First-principles data

[HSE06] HfO₂ on Al₂O₃ (both amorphous), Hf atom (bonded to 6 O at 1.92 to 2.23 Å; 3.0 Å from the defect's centre; 5.9 Å into the amorphous HfO2 from the other interface) at interstitial H (charge +1; 4.7 Å into the amorphous HfO2 from the interface) in a stack (remark: one small model of the interface): intrinsic-atomic-orbital (IAO) charge of Hf (ground state) = 1.54 e